DFT results

sodium thallium telluride (NaTlTe) in P4/nmm by Boltzmann equation in r²SCAN+rVV10 -> mean phonon Γ/ω at 300 K (r2SCAN BTE) 8.00 %
mercury indium telluride (HgIn4Te3) in I-42m, temperature: 300 by Boltzmann equation in r²SCAN+rVV10 -> mean phonon Γ/ω at 300 K (r2SCAN BTE) 6.83 %, Wigner coherence term as a fraction of the total lattice thermal conductivity at 300 K (r2SCAN, Boltzmann transport) 26.81 %
gadolinium gold telluride (GdAuTe2) in P-421m by Boltzmann equation in r²SCAN -> mean phonon Γ/ω at 300 K (r2SCAN BTE) 35.92 %
Li-Ga compound Li2Ga7 in Cm by Boltzmann equation in r²SCAN -> mean phonon Γ/ω at 300 K (r2SCAN BTE) 10.21 %
manganese palladium sulfide (Mn5PdS8) in C2/m, temperature: 300 by Boltzmann equation in r²SCAN -> mean phonon Γ/ω at 300 K (r2SCAN BTE) 1.91 %, Wigner coherence term as a fraction of the total lattice thermal conductivity at 300 K (r2SCAN, Boltzmann transport) 5.37 %
potassium zinc fluoride (K4ZnF6) in R-3c by Boltzmann equation in r²SCAN -> mean phonon Γ/ω at 300 K (r2SCAN BTE) 6.12 %
Dy2O7Zr2 pyrochlore by Boltzmann equation in r²SCAN -> mean phonon Γ/ω at 300 K (r2SCAN BTE) 18.51 %
GeSc2Te4 in C2/m by Boltzmann equation in r²SCAN -> mean phonon Γ/ω at 300 K (r2SCAN BTE) 8.47 %
mercury zinc sulfide (Hg4ZnS5) in R3m by Boltzmann equation in r²SCAN -> mean phonon Γ/ω at 300 K (r2SCAN BTE) 11.14 %
As2CaP in P-1, temperature: 300 by Boltzmann equation in r²SCAN+rVV10 -> mean phonon Γ/ω at 300 K (r2SCAN BTE) 1.76 %, Wigner coherence term as a fraction of the total lattice thermal conductivity at 300 K (r2SCAN, Boltzmann transport) 3.14 %
AgCdInPo3 in Cm by Boltzmann equation in r²SCAN+rVV10 -> mean phonon Γ/ω at 300 K (r2SCAN BTE) 9.83 %
LuGaBr in P-3m1 by Boltzmann equation in r²SCAN+rVV10 -> mean phonon Γ/ω at 300 K (r2SCAN BTE) 1.08 %
Ag2GeS4Sr in I222 by Boltzmann equation in r²SCAN -> mean phonon Γ/ω at 300 K (r2SCAN BTE) 9.40 %
sodium indium chloride (NaInCl3) in R3 by Boltzmann equation in r²SCAN -> mean phonon Γ/ω at 300 K (r2SCAN BTE) 13.51 %
ErNO4 in Aem2 by Boltzmann equation in r²SCAN+rVV10 (remark: relaxed again to an a axis 6% shorter than its try's) -> mean phonon Γ/ω at 300 K (r2SCAN BTE) 8.00 %
SrAg2GeTe4 in I222 by Boltzmann equation in r²SCAN+rVV10 -> mean phonon Γ/ω at 300 K (r2SCAN BTE) 20.40 %
ClGe2La3 in C2/m, temperature: 300 by Boltzmann equation in r²SCAN -> mean phonon Γ/ω at 300 K (r2SCAN BTE) 1.11 %
Ge2Te3 in C2/c, temperature: 300 by Boltzmann equation in r²SCAN+rVV10 -> mean phonon Γ/ω at 300 K (r2SCAN BTE) 2.11 %, Wigner coherence term as a fraction of the total lattice thermal conductivity at 300 K (r2SCAN, Boltzmann transport) 12.77 %
Cs3TaO4 in Pnma by Boltzmann equation in r²SCAN -> mean phonon Γ/ω at 300 K (r2SCAN BTE) 21.74 %
spinel MnCr2S4 in Fd-3m, temperature: 300 by Boltzmann equation in r²SCAN -> mean phonon Γ/ω at 300 K (r2SCAN BTE) 0.57 %, Wigner coherence term as a fraction of the total lattice thermal conductivity at 300 K (r2SCAN, Boltzmann transport) 1.64 %
MgGe2O3 in Pnma by Boltzmann equation in r²SCAN -> mean phonon Γ/ω at 300 K (r2SCAN BTE) 24.80 %
rubidium gallium iodide (RbGaI3) in P21/c by Boltzmann equation in r²SCAN -> mean phonon Γ/ω at 300 K (r2SCAN BTE) 11.13 %
Co-V-Al compound Co2VAl in Fm-3m, temperature: 300 by Boltzmann equation in r²SCAN -> mean phonon Γ/ω at 300 K (r2SCAN BTE) 0.30 %, Wigner coherence term as a fraction of the total lattice thermal conductivity at 300 K (r2SCAN, Boltzmann transport) 1.00 %
tetradymite-type SSb2Te2 in R-3m by Boltzmann equation in r²SCAN+rVV10 -> mean phonon Γ/ω at 300 K (r2SCAN BTE) 5.06 %